The initial uptake of HfI4 after the inhibitor aniline (100 Pa; a layer with a one-molecule gap in each cell wherever it stays) on bare W(110) vs. a-SiO2 (4.1 OH/nm²) (10 Pa precursor partial pressure) was studied in transition-state theory on r2SCAN+rVV10 (no better than guessing on published processes) (remark: this method missed its lab check on sticking probabilities; first steps on ideal surfaces, not a film's selectivity; one patch of a glass that a learned potential made; the reference surface relaxed to a lower form; the slab has a lower form; this approach missed its lab check on selectivity; uptake on W(110) may be too high), where its log10 of the ratio of the uptake rate on W(110) to that on SiO2 at 150 °C equals 0.0, its log10 of the ratio of the uptake rate on W(110) to that on SiO2 at 250 °C equals 0.0 and its log10 of the ratio of the uptake rate on W(110) to that on SiO2 at 350 °C equals 0.0.